{"formula": "beta-Si3N4", "sg": "P63/m", "case": "pair made of substitutional magnesium on the silicon site and substitutional hafnium on the silicon site, charge -1, spin 1/2, about Cs symmetry, nucleus: Si with 4 N at 1.64 to 1.77 Å, 3.43 Å from the atom with the most spin, mean of 2 alike", "xc": "DFT-HSE06", "remark": "the isotropic part lacks core polarization", "²⁹Si HFC A_xx (principal value of smallest magnitude) [MHz]": 2.64, "middle principal silicon-29 HFC value by magnitude [MHz]": 4.03, "largest-magnitude principal value of the ²⁹Si hyperfine tensor [MHz]": 4.17}
{"formula": "4H-SiC", "sg": "P63mc", "case": "B on C's site next to Be on Si's site, 4H polytype, charge -2, spin 1/2, on the hexagonal site of Si and the quasi-cubic site of C, about Cs symmetry, nucleus: Si with 3 C at 1.89 to 1.91 Å and 1 B at 1.91 Å, 1.91 Å from the atom with the most spin, mean of 2 alike", "xc": "DFT-HSE06", "remark": "the isotropic part lacks core polarization", "²⁹Si HFC A_xx (principal value of smallest magnitude) [MHz]": 16.8, "middle principal silicon-29 HFC value by magnitude [MHz]": 21.4, "largest-magnitude principal value of the ²⁹Si hyperfine tensor [MHz]": 23.9}